Calculated properties

| Compound | Space group | Theory | Density [g/cc] | Formation energy with respect to competing phases [meV per atom] | E_coh per atom [eV atom⁻¹] | Density of states at the Fermi level [per eV per atom] |
|---|---|---|---|---|---|---|
| Mn2Fe4Ir3Pt3 | P4/mmm | PBE | 14.98 | 9 | 5.75 | 0.63 |